Simulation summary

With r2SCAN+rVV10, we obtain for wurtzite AlN with substitutional Zn on 6.25% of cations, charge-compensated by N vacancies on 2.08% of the N sublattice (fully relaxed Al₄₅Zn₃N₄₇ supercell, one special quasi-random structure) a Bader charge of Al (average) of 2.50 e, a Bader charge of Zn (average) of 1.05 e and a Bader charge of N (average) of -2.46 e. Calculations on magnesium- and titanium-codoped wurtzite AlN, with 8.33% and 8.33% of cation sites occupied, respectively ((0001) epitaxial film, +3% biaxial strain, alloy modeled by one Al₄₀Mg₄Ti₄N₄₈ SQS) with r2SCAN+rVV10 yield a Bader charge of Al (average) of 2.50 e, a Bader charge of Mg (average) of 1.70 e, a Bader charge of Ti (average) of 2.06 e and a Bader charge of N (average) of -2.39 e. With r2SCAN+rVV10, we obtain for Gd-doped layered hexagonal AlN (33.3% of cation sites, layers held flat) (on a wurtzite-phase (0001) template at +2% epitaxial strain, single quasirandom Al₃₂Gd₁₆N₄₈ supercell) a Bader charge of Al (average) of 2.48 e, a Bader charge of Gd (average) of 1.85 e and a Bader charge of N (average) of -2.27 e. With r2SCAN+rVV10, we obtain for Er-doped wurtzite AlN with Er on 50% of cation sites (fully relaxed Al₂₄Er₂₄N₄₈ supercell, one special quasi-random structure) a Bader charge of Al (average) of 2.48 e, a Bader charge of Er (average) of 1.89 e and a Bader charge of N (average) of -2.19 e. With r2SCAN+rVV10, we obtain for wurtzite Al₀.₇₅Sc₀.₂₅N:Zr with 6.25% cation-site substitution and 2.08% of cation sites vacant for charge compensation ((0001) epitaxial film, -1% biaxial strain, alloy modeled by one Al₃₂Sc₁₂Zr₃N₄₈ SQS) a Bader charge of Al (average) of 2.50 e, a Bader charge of Sc (average) of 1.88 e, a Bader charge of Zr (average) of 2.32 e and a Bader charge of N (average) of -2.28 e. Calculations on Lu-doped wurtzite AlN with Lu on 8.33% of cation sites (fully relaxed Al₄₄Lu₄N₄₈ supercell, one special quasi-random structure) with r2SCAN+rVV10 yield a Bader charge of Al (average) of 2.50 e, a Bader charge of Lu (average) of 1.93 e and a Bader charge of N (average) of -2.45 e. Calculations on (Be, O)-codoped Al₀.₇₅Sc₀.₂₅N in the layered hexagonal structure (buckling fixed at zero, 4.17% cation and 4.17% anion substitution, respectively) (fully relaxed Al₃₄Sc₁₂Be₂N₄₆O₂ supercell, one special quasi-random structure) with r2SCAN+rVV10 yield a Bader charge of Al (average) of 2.52 e, a Bader charge of Sc (average) of 1.88 e, a Bader charge of Be (average) of 1.75 e, a Bader charge of N (average) of -2.35 e and a Bader charge of O (average) of -1.73 e. Calculations on zinc- and zirconium-codoped wurtzite Al₀.₇₅Sc₀.₂₅N, with 8.33% and 8.33% of cation sites occupied, respectively (fully relaxed Al₂₈Sc₁₂Zr₄Zn₄N₄₈ supercell, one special quasi-random structure) with r2SCAN+rVV10 yield a Bader charge of Al (average) of 2.49 e, a Bader charge of Zr (average) of 2.29 e, a Bader charge of Sc (average) of 1.89 e, a Bader charge of Zn (average) of 1.09 e and a Bader charge of N (average) of -2.21 e. Calculations on zinc blende Al0.67Sc0.33N with Hf on 12.5% of the cation sites and compensating vacancies on 4.17% of the cation sites (stress-free, one quasi-random Al24Sc16Hf6N48 cell) with r2SCAN+rVV10 yield a Bader charge of Al (average) of 2.48 e, a Bader charge of Sc (average) of 1.87 e, a Bader charge of Hf (average) of 2.27 e and a Bader charge of N (average) of -2.15 e. With r2SCAN+rVV10, we obtain for Ca+Ta co-substituted rocksalt AlN (cation-site fractions: 8.33% Ca, 4.17% Ta) (fully relaxed Al₄₂Ca₄Ta₂N₄₈ supercell, one special quasi-random structure) a Bader charge of Al (average) of 2.53 e, a Bader charge of Ta (average) of 2.67 e, a Bader charge of Ca (average) of 1.37 e and a Bader charge of N (average) of -2.44 e. Calculations on wurtzite Al₀.₇₅Sc₀.₂₅N:Hf with 6.25% cation-site substitution and 2.08% of cation sites vacant for charge compensation ((0001) epitaxial film, +1% biaxial strain, alloy modeled by one Al₃₂Sc₁₂Hf₃N₄₈ SQS) with r2SCAN+rVV10 yield a Bader charge of Al (average) of 2.49 e, a Bader charge of Sc (average) of 1.89 e, a Bader charge of Hf (average) of 2.36 e and a Bader charge of N (average) of -2.28 e. Calculations on wurtzite AlN with Mg on 12.5% of the cation sites and Ge on 12.5% of the cation sites (stress-free, one quasi-random Al36Mg6Ge6N48 cell) with r2SCAN+rVV10 yield a Bader charge of Al (average) of 2.50 e, a Bader charge of Ge (average) of 2.06 e, a Bader charge of Mg (average) of 1.69 e and a Bader charge of N (average) of -2.34 e. With r2SCAN+rVV10, we obtain for rock salt AlN with Mg on 25% of the cation sites and Zr on 25% of the cation sites (stress-free, one quasi-random Al24Mg12Zr12N48 cell) a Bader charge of Al (average) of 2.52 e, a Bader charge of Zr (average) of 2.35 e, a Bader charge of Mg (average) of 1.71 e and a Bader charge of N (average) of -2.27 e. Calculations on tetragonal Hf₀.₅Zr₀.₅O₂ in P42/nmc with Al at 6.25% and Sc at 6.25% of the cation sites and O vacancies at 3.12% of the O sites for charge neutrality (fully relaxed Hf₁₄Zr₁₄Al₂Sc₂O₆₂ supercell, one special quasi-random structure) with r2SCAN+rVV10 (remark: the tetragonal cell is distorted, and is tetragonal only on average) yield a Bader charge of Al (average) of 2.58 e, a Bader charge of Hf (average) of 2.73 e, a Bader charge of Zr (average) of 2.69 e, a Bader charge of Sc (average) of 2.12 e and a Bader charge of O (average) of -1.38 e. With r2SCAN+rVV10, we obtain for Gd-doped wurtzite AlN with Gd on 8.33% of cation sites ((0001) epitaxial film, +3% biaxial strain, alloy modeled by one Al₄₄Gd₄N₄₈ SQS) a Bader charge of Al (average) of 2.49 e, a Bader charge of Gd (average) of 1.90 e and a Bader charge of N (average) of -2.44 e. With r2SCAN+rVV10, we obtain for calcium- and tin-codoped wurtzite AlN, with 16.7% and 16.7% of cation sites occupied, respectively (fully relaxed Al₃₂Ca₈Sn₈N₄₈ supercell, one special quasi-random structure) a Bader charge of Al (average) of 2.49 e, a Bader charge of Ca (average) of 1.44 e, a Bader charge of Sn (average) of 1.99 e and a Bader charge of N (average) of -2.23 e. With r2SCAN+rVV10, we obtain for layered hexagonal (held flat) AlN with Mg on 16.7% of the cation sites and Ta on 8.33% of the cation sites (clamped to the wurtzite phase's (0001) plane at 0% biaxial strain, one quasi-random Al36Mg8Ta4N48 cell) a Bader charge of Al (average) of 2.52 e, a Bader charge of Mg (average) of 1.70 e, a Bader charge of Ta (average) of 2.53 e and a Bader charge of N (average) of -2.39 e. With r2SCAN+rVV10, we obtain for wurtzite AlN with Sr on 4.17% of the cation sites and Zr on 4.17% of the cation sites (stress-free, one quasi-random Al44Sr2Zr2N48 cell) a Bader charge of Al (average) of 2.50 e, a Bader charge of Sr (average) of 1.40 e, a Bader charge of Zr (average) of 2.31 e and a Bader charge of N (average) of -2.44 e. Calculations on cubic zinc-blende Al₀.₇₅Sc₀.₂₅N with Hf substituted on 12.5% of the cation sites and 4.17% of the cation sites left vacant for charge compensation (fully relaxed Al₂₈Sc₁₂Hf₆N₄₈ supercell, one special quasi-random structure) with r2SCAN+rVV10 yield a Bader charge of Al (average) of 2.48 e, a Bader charge of Sc (average) of 1.88 e, a Bader charge of Hf (average) of 2.29 e and a Bader charge of N (average) of -2.20 e. With r2SCAN+rVV10, we obtain for zinc-blende Al₀.₆₇Sc₀.₃₃N co-doped with 2.08% Mg on the cation sublattice and 2.08% O on the anion sublattice (fully relaxed Al₃₁Sc₁₆MgN₄₇O supercell, one special quasi-random structure) a Bader charge of Al (average) of 2.48 e, a Bader charge of Sc (average) of 1.87 e, a Bader charge of Mg (average) of 1.69 e, a Bader charge of N (average) of -2.27 e and a Bader charge of O (average) of -1.60 e. Calculations on Zn+Ti co-substituted rocksalt AlN (cation-site fractions: 8.33% Zn, 8.33% Ti) (fully relaxed Al₄₀Zn₄Ti₄N₄₈ supercell, one special quasi-random structure) with r2SCAN+rVV10 yield a Bader charge of Al (average) of 2.54 e, a Bader charge of Ti (average) of 2.11 e, a Bader charge of Zn (average) of 1.21 e and a Bader charge of N (average) of -2.39 e. With r2SCAN+rVV10, we obtain for wurtzite AlN with Ca on 8.33% of the cation sites and Hf on 8.33% of the cation sites ((0001) film at -2% biaxial strain, one quasi-random Al40Ca4Hf4N48 cell) a Bader charge of Al (average) of 2.50 e, a Bader charge of Ca (average) of 1.42 e, a Bader charge of Hf (average) of 2.32 e and a Bader charge of N (average) of -2.39 e. With r²SCAN, we obtain for a random fcc Al₀.₈₃₃Mg₀.₁₆₇ solid solution an average Bader charge on Al of -0.30 e and an average Bader charge on Mg of 1.51 e. Calculations on tetragonal (P42/nmc) Hf₀.₅Zr₀.₅O₂:Al with Al at a cation-site fraction of 6.25% and compensating V_O at an O-site fraction of 1.56% (lattice-matched to the polar phase's (001) plane under 0% biaxial strain, own minimum-energy orientation, cation disorder from a single Hf₁₅Zr₁₅Al₂O₆₃ SQS) with r2SCAN+rVV10 (remark: the tetragonal cell is distorted, and is tetragonal only on average) yield a Bader charge of Al (average) of 2.59 e, a Bader charge of Hf (average) of 2.72 e, a Bader charge of Zr (average) of 2.70 e and a Bader charge of O (average) of -1.37 e. With r2SCAN+rVV10, we obtain for wurtzite Al₀.₆₇Sc₀.₃₃N:Hf with 18.8% cation-site substitution and 6.25% of cation sites vacant for charge compensation (fully relaxed Al₂₀Sc₁₆Hf₉N₄₈ supercell, one special quasi-random structure) a Bader charge of Al (average) of 2.50 e, a Bader charge of Sc (average) of 1.90 e, a Bader charge of Hf (average) of 2.34 e and a Bader charge of N (average) of -2.11 e. Calculations on layered hexagonal phase of AlN containing magnesium at 25% and tantalum at 12.5% of the cation sites, constrained to stay flat (on a wurtzite-phase (0001) template at +3% epitaxial strain, single quasirandom Al₃₀Mg₁₂Ta₆N₄₈ supercell) with r2SCAN+rVV10 yield a Bader charge of Al (average) of 2.52 e, a Bader charge of Ta (average) of 2.53 e, a Bader charge of Mg (average) of 1.70 e and a Bader charge of N (average) of -2.32 e. Calculations on wurtzite Al₀.₆₇Sc₀.₃₃N:Ti with 6.25% cation-site substitution and 2.08% of cation sites vacant for charge compensation (fully relaxed Al₂₈Sc₁₆Ti₃N₄₈ supercell, one special quasi-random structure) with r2SCAN+rVV10 yield a Bader charge of Al (average) of 2.49 e, a Bader charge of Sc (average) of 1.89 e, a Bader charge of Ti (average) of 2.04 e and a Bader charge of N (average) of -2.21 e. With r2SCAN+rVV10, we obtain for wurtzite AlN with Ca on 16.7% of the cation sites and Si on 16.7% of the cation sites ((0001) film at -2% biaxial strain, one quasi-random Al32Ca8Si8N48 cell) a Bader charge of Al (average) of 2.49 e, a Bader charge of Ca (average) of 1.42 e, a Bader charge of Si (average) of 3.14 e and a Bader charge of N (average) of -2.42 e. Calculations on strontium- and germanium-codoped wurtzite AlN, with 8.33% and 8.33% of cation sites occupied, respectively (fully relaxed Al₄₀Sr₄Ge₄N₄₈ supercell, one special quasi-random structure) with r2SCAN+rVV10 yield a Bader charge of Al (average) of 2.49 e, a Bader charge of Sr (average) of 1.41 e, a Bader charge of Ge (average) of 2.05 e and a Bader charge of N (average) of -2.36 e. Calculations on Al,Ce-codoped polar orthorhombic (Pca2_1) Hf₀.₅Zr₀.₅O₂ with Al on 6.25% and Ce on 3.12% of the cation sites and compensating vacancies on 1.56% of the O sites (fully relaxed Zr₁₅Hf₁₄Al₂CeO₆₃ supercell, one special quasi-random structure) with r2SCAN+rVV10 yield a Bader charge of Al (average) of 2.60 e, a Bader charge of Hf (average) of 2.72 e, a Bader charge of Zr (average) of 2.69 e, a Bader charge of Ce (average) of 2.37 e and a Bader charge of O (average) of -1.36 e. Calculations on La-doped wurtzite AlN with La on 33.3% of cation sites ((0001) epitaxial film, 0% biaxial strain, alloy modeled by one Al₃₂La₁₆N₄₈ SQS) with r2SCAN+rVV10 yield a Bader charge of Al (average) of 2.47 e, a Bader charge of La (average) of 1.79 e and a Bader charge of N (average) of -2.24 e. Calculations on cubic (B1) Al₀.₇₅Sc₀.₂₅N with 18.8% Ca on the cation sublattice and 6.25% compensating vacancies on the N sublattice (fully relaxed Al₂₇Sc₁₂Ca₉N₄₅ supercell, one special quasi-random structure) with r2SCAN+rVV10 yield a Bader charge of Al (average) of 2.48 e, a Bader charge of Sc (average) of 1.87 e, a Bader charge of Ca (average) of 1.42 e and a Bader charge of N (average) of -2.27 e.